We ran transition-state theory on rev-vdW-DF2//r2SCAN+rVV10 (no better than guessing on published processes) on the initial uptake of HfCl4 after the inhibitor aniline (100 Pa; a full layer wherever it stays) on pristine Co(0001) compared to a-SiO₂ with a surface OH density of 4.1 per nm² (precursor at 10 Pa) (remark: this method missed its lab check on sticking probabilities; first steps on ideal surfaces, not a film's selectivity; one patch of a glass that a learned potential made; the slab has a lower form; this approach missed its lab check on selectivity; uptake on Co(0001) may be too high) and found that its base-10 logarithm of the uptake rate on Co(0001) relative to SiO₂ at 150 °C is 0.1, its base-10 logarithm of the uptake rate on Co(0001) relative to SiO₂ at 250 °C is 0.0 and its base-10 logarithm of the uptake rate on Co(0001) relative to SiO₂ at 350 °C is 0.1.